Computed values

We ran DFT-PBEsol on MnPdPt3Zn3 in Pmmm and found that its bulk modulus is 191 GPa.
We ran DFT-PBEsol on orthorhombic KLiCu₂Cl₄ in No. 23 and found that its bulk modulus is 14 GPa.